Simulation summary

* La3Y2AlO9 [P3m1], on the lattice of La3Y2ScO9: r2SCAN calculated band-gap energy 3.0 eV
* YNiAl3 [Pnma], -0.75% uniaxial strain along [010]: LDA electronic density of states near the Fermi level (within about 0.4 eV) 0.454 states/eV per atom
* Ni$_{2}$PtCoFe$_{2}$ [P4mm, tetragonal]: PBEsol+DMFT calculated band-gap energy 0.0 eV
* Cu$_{2}$Ba$_{2}$PSbF$_{2}$ [P4mm, tetragonal]: SevenNet-l3i5 (machine-learned potential) shear modulus (VRH average) 19.99 GPa, polycrystalline Young's modulus (Hill) 53.76 GPa, elastic tensor component C$_{11}$ 91.43 GPa, elastic tensor component C$_{12}$ 30.06 GPa, elastic tensor component C$_{13}$ 49.71 GPa, elastic tensor component C$_{33}$ 79.44 GPa